We ran r2SCANh on rutile SnO₂ and found that its heat of formation is -1.86 eV per atom. Experimentally, it has a formation enthalpy of -138.8 kcal/mol (rutile).